First-principles data

[SevenNet-l3i5+D3(BJ) (machine-learned potential)] CsRb3S2 (P-4m2): bulk modulus = 16 GPa
[DFT-PBEsol] SrYF5 (P-1): bulk modulus = 49 GPa
[PET-OMat-S (machine-learned potential)] monoclinic Mg3PCl3 (Pm): bulk modulus = 18 GPa
[PET-OMat-S (machine-learned potential)] orthorhombic ordered SrS0.25Se0.75 (Cmmm): bulk modulus = 42 GPa
[DFT (r2SCAN)] monoclinic manganese cadmium chloride (MnCdCl2) (C2/m): bulk modulus = 11 GPa
[SevenNet-l3i5 (machine-learned potential)] rhombohedral YCuOS (R-3m): bulk modulus = 118 GPa
[PET-MAD-S 1.6 (machine-learned potential)] monoclinic potassium silver bismuth chloride (KAgBiCl6) (C2): bulk modulus = 14 GPa
[PET-MAD-S 1.6 (machine-learned potential)] CaMg2Al2N4 (Cm): bulk modulus = 132 GPa
[MACE-MPA-0 (machine-learned potential)] cubic intermetallic Nb6IrNi (Pm-3): bulk modulus = 204 GPa
[DFT-PBEsol] tetragonal intermetallic ZnPbBi2 (I-42d): bulk modulus = 37 GPa
[DFT-PBEsol] trigonal Sr3SSe2 (P-3m1): bulk modulus = 48 GPa
[PET-OMAD-S (machine-learned potential)] tetragonal Hf2N2O (I4/mmm): bulk modulus = 166 GPa